Boltzmann equation in PET-MAD, on a structure that the potential relaxed and DFT didn't predicts that trigonal P1 S1 Y1 Zn1 (P3m1, #156) (temperature: 300) has a mean LTC at 300 K (phonon Boltzmann equation, machine-learned force field) of 7.81 W/m·K, a κ<sub>L</sub> along the highest-κ<sub>L</sub> direction (BTE, MLIP, 300 K) of 8.05 W/m·K, a LTC in the most thermally resistive direction at 300 K from the phonon Boltzmann equation with MLIP force constants of 7.31 W/m·K, a lattice thermal conductivity anisotropy ratio κ<sub>max</sub>/κ<sub>min</sub> at 300 K (BTE, machine-learned potential) of 1.10, a Tr(κ<sub>L</sub>)/3 of the isotope-pure crystal at 300 K from the phonon Boltzmann equation with an ML interatomic potential of 7.91 W/m·K and a mean frequency-normalised phonon linewidth at 300 K from MLIP-based Boltzmann transport of 1.7 %.
Boltzmann equation in PET-MAD, on a structure that the potential relaxed and DFT didn't gives rhombohedral Au1 O2 Sc1 (R-3m, #166) (temperature: 300) a mean LTC at 300 K (phonon Boltzmann equation, machine-learned force field) of 18.45 W/m·K, a κ<sub>L</sub> along the highest-κ<sub>L</sub> direction (BTE, MLIP, 300 K) of 25.61 W/m·K, a LTC in the most thermally resistive direction at 300 K from the phonon Boltzmann equation with MLIP force constants of 14.86 W/m·K, a lattice thermal conductivity anisotropy ratio κ<sub>max</sub>/κ<sub>min</sub> at 300 K (BTE, machine-learned potential) of 1.72, a Tr(κ<sub>L</sub>)/3 of the isotope-pure crystal at 300 K from the phonon Boltzmann equation with an ML interatomic potential of 18.45 W/m·K and a mean frequency-normalised phonon linewidth at 300 K from MLIP-based Boltzmann transport of 1.5 %.